## monoclinic zirconium(IV) oxide (P2₁/c, monoclinic), Ge at the Zr position (Ge_Zr), charge +1, spin 1/2, about C1 symmetry, nucleus: Zr with 7 O at 2.03 to 2.22 Å, 2.21 Å from the atom with the most spin
HSE results
quadrupolar coupling constant of ⁹¹Zr: -36.3 MHz
EFG asymmetry parameter η: 0.08
∫(ρ↑ − ρ↓) dV over the atom's Voronoi cell: -0.011 electrons
integrated s spin density inside the atomic PAW sphere: -0.002 electrons
l = 1 component of the spin population in the atom's PAW sphere: -0.001 electrons
d-projected spin magnetization within the atom's PAW sphere: -0.008 electrons